Calculations on LiCl in P63mc with r²SCAN+rVV10 yield an energy of formation of -2.11 eV/atom. As measured, LiCl (Fm-3m) has a formation enthalpy of -93.8 kcal/mol (298 K).